Calculated properties

Task: estimate the r²SCAN result for an O atom (bonded to 2 Ga and 1 Zn; 3.33 Å from the defect) at an O vacancy (charge +2; the missing O was bonded to 1 In, 1 Ga and 1 Zn; nearest metals Ga at 2.2 Å, In at 2.5 Å, Zn at 2.6 Å, In at 3.1 Å and Ga at 3.5 Å) in a-In–Ga–Zn–O with cation ratio In:Ga:Zn = 3:2:1 (remark: such values missed their lab check; a learned potential made the glass).
Answer: NQCC C_Q for ¹⁷O 6.26 MHz and EFG asymmetry parameter η 0.42

Q: What does r2SCAN ΔSCF on r2SCAN+rVV10 geometries give for a surface Hf atom (bonded to 6 O and H, and to Si of the adsorbate; 1.6 Å below the adsorbate-free surface's top heavy atom) beside intact adsorbed SiH2 on OH-terminated amorphous HfO$_2$ (6.7 OH nm⁻²) (surface coverage 0.84 nm⁻²) (remark: its lab check passed, but had no case like this; one small patch, and a learned potential made the glass; its calibration, in a metal, may not carry over; at best metastable, as a reacted form is lower; a bond of the surface opens; less sure for a transition metal in a compound)?
A: The binding energy E$_b$ of the hafnium 4f7/2 level with respect to the vacuum level of the surface without adsorbates (calibrated to one measured line) is 20.07 eV.

Q: What does harmonic transition-state theory on rev-vdW-DF2 give for the reaction Ni(CH3CH(CH2)CH3)Cl* → Ni(CH3C(CH2)CH3)Cl* + H* on Al-terminated Ni2Al3(10-11) (remark: this method missed its lab check on barriers; the barrier may be too low, as DFT didn't follow the whole path)?
A: The log10 k$_f$(200 °C) in s⁻¹ is 10.1, the log10 k$_f$(300 °C) in s⁻¹ is 10.6, the log10 k$_f$(400 °C) in s⁻¹ is 10.9 and the log10 of the reverse rate constant in s⁻¹ at 300 °C, per site at unit coverages is 8.9.

Q: What does harmonic transition-state theory on r2SCAN+rVV10//rev-vdW-DF2 give for the reaction Ni(iPr-amd)2* → Ni(iPr-amd)* + iPr-amd* on Ni/Si-terminated NiSi(111) precovered with 3.9 CH3 per nm² (1.54 nm² cell, iPr-amd: N,N'-diisopropylacetamidinate) (remark: the same calculation in rev-vdW-DF2 missed its lab check on clean surfaces' barriers; an adsorbed state may be short-lived; the surface itself rearranges; the layer rearranges into a higher form than its reference, and a lower one may exist; a lower path may have been missed; may be too fast, as any rise to the separated fragments isn't counted)?
A: The log10 k$_f$(200 °C) in s⁻¹ is 5.3, the log10 k$_f$(300 °C) in s⁻¹ is 5.8 and the log10 k$_f$(400 °C) in s⁻¹ is 6.0.

Q: What does r2SCAN-D4//ωB97X-D3(BJ) give for the gas-phase ion-pair formation e⁻ + InCl2(SMe) → InCl2⁻ + SMe⁺ (rearranged) + e⁻ (remark: not checked against measurements)?
A: The thermochemical threshold at 0 K is 7.44 eV.

Task: estimate the BEEF-vdW on rev-vdW-DF2 geometries result for an ordered monolayer of the thiol C12H10S (R-SH → RS* + H*, R = biphenyl-4-yl, H* on a surface anion) on bare anatase TiO2(101) (5.17 molecules per nm², 2 per cell) (remark: this kind of calculation missed its lab check; such changes were mostly too negative; protons moved, so the layer isn't quite the equation's product).
Answer: ΔWF upon coating (vacuum-level offset, band bending not included) -1.25 eV

Task: estimate the r2SCAN+rVV10 result for polar orthorhombic (Pca21) ZrO2 with Y on 6.25% of the cation sites and Nb on 6.25% of the cation sites ((001) film at +2% biaxial strain, one quasi-random Zr28Y2Nb2O64 cell, uniform polarization reversal through the tetragonal structure) (remark: not checked against measurements; the tetragonal structure is no minimum here, so the path may pass by others).
Answer: ΔE(reversed − initial), same dopant site occupancy -3.1 meV per formula unit and spontaneous polarisation along c, taken as half the switched charge 44.1 μC/cm²

Q: What does HSE06+D3(BJ) + transition-state theory with a kT/h prefactor give for an O dangling bond (backed by one Hf) near the interface of amorphous HfO2 on monolayer WSe2 (1.2 Å into the amorphous HfO2 from interface 1, total charge 0, reaction: O-H → bare O + H on a nearby anion) (remark: one path at one site in one model; the atom ends bonded to another, not bare; not checked against measurements)?
A: The base-10 logarithm of the reverse rate constant (s⁻¹) including zero-point energy at 125 °C is 7.3 and the base-10 logarithm of the reverse rate constant (s⁻¹) including zero-point energy at 400 °C is 9.9.